DFT results

| formula | symmetry | method | result |
|---|---|---|---|
| orthorhombic Na<sub>3</sub>NpO<sub>4</sub>(OH)<sub>2</sub> | Fdd2 | r2SCAN shifted to the HSE06 gap with spin–orbit coupling | n(0) 1.76; high-frequency dielectric constant 3.08; n at 589 nm 1.80; Δn(λ → ∞) 0.110; birefringence at 589 nm 0.118; constringence 24 |
| RuP3O9 | P21/c | r2SCAN shifted to the HSE06 gap | n(0) 1.62; high-frequency dielectric constant 2.61; n at 589 nm 1.66; Δn(λ → ∞) 0.057; birefringence at 589 nm 0.072; absorption threshold for vertical transitions at α = 1 μm⁻¹ 2.51 eV |
| orthorhombic Rb<sub>4</sub>OF<sub>2</sub> | Pbam | r2SCAN+rVV10 shifted to the HSE06 gap | n(0) 1.61; high-frequency dielectric constant 2.58; n at 589 nm 1.65; Δn(λ → ∞) 0.004; birefringence at 589 nm 0.001; constringence 17 |
| CuAsF5 | C2/c | r2SCAN+rVV10 shifted to the HSE06 gap | n(0) 1.59; high-frequency dielectric constant 2.51; n at 589 nm 1.60; Δn(λ → ∞) 0.158; birefringence at 589 nm 0.174; constringence 48 |
| rhombohedral Mg<sub>2</sub>NiWO<sub>6</sub> | R3 | r2SCAN+U shifted to the HSE06 gap | n(0) 2.10; high-frequency dielectric constant 4.40; n at 589 nm 2.17; Δn(λ → ∞) 0.002; birefringence at 589 nm 0.005; constringence 21 |
| PbInTiI6 | P1 | r2SCAN+U+rVV10 shifted to the HSE06 gap | n(0) 2.43; high-frequency dielectric constant 5.89; n at 589 nm 2.85; Δn(λ → ∞) 0.158; birefringence at 589 nm 0.430; absorption threshold for vertical transitions at α = 1 μm⁻¹ 1.99 eV |
| monoclinic Rb<sub>2</sub>YBiO<sub>4</sub> | P2/m | r2SCAN shifted to the HSE06 gap | n(0) 2.06; high-frequency dielectric constant 4.23; n at 589 nm 2.13; Δn(λ → ∞) 0.133; birefringence at 589 nm 0.142; constringence 20 |
| CsBePuS3 | P21/m | r2SCAN+rVV10 shifted to the HSE06 gap | n(0) 2.11; high-frequency dielectric constant 4.44; n at 589 nm 2.27; Δn(λ → ∞) 0.237; birefringence at 589 nm 0.433; absorption threshold for vertical transitions at α = 1 μm⁻¹ 2.30 eV |